Q: What does r2SCAN+D3(BJ) give for a neutral Hf vacancy in HfTaTe4 (P-3m1) (24-atom cell)?
A: The average DOS within approximately ±0.4 eV of the Fermi level is 0.585 states/eV per atom.

Q: What does revTPSS give for Si7C2Ge5 (R3m, No. 160) (remark: doubtful)?
A: The average DOS within approximately ±0.4 eV of the Fermi level is 0.101 states/eV per atom.

Q: What does DFT-PBE give for niobium on the tantalum site (Nb(Ta)) in tantalum molybdenum nitride TaMoN2 (P-6m2, No. 187) (1 in every 9 substituted)?
A: The average DOS within approximately ±0.4 eV of the Fermi level is 0.427 states/eV per atom.

Q: What does DFT-PBE give for Pd2Co3 (C2/m)?
A: The average DOS within approximately ±0.4 eV of the Fermi level is 1.035 states/eV per atom, the spin polarization near the Fermi level is -68.24 % and the maximum local spin moment is 1.962 Bohr magnetons.